Computed values

[rev-vdW-DF2] Al(CH3CH(CH3)O)Cl adsorbed on Al-terminated γ-TiAl(110): Al-Cl bond length within the adsorbate = 2.16 Å
[rev-vdW-DF2] Al(CH₃)ClI on the Al-terminated (110) surface of Al₃Ta: Al-Cl bond length within the adsorbate = 2.40 Å, Al-I bond length within the adsorbate = 2.82 Å
[rev-vdW-DF2] Al(CH3)ClF adsorbed on Al-terminated RuAl(100): Al-Cl bond length within the adsorbate = 2.32 Å, Al-F bond length within the adsorbate = 1.85 Å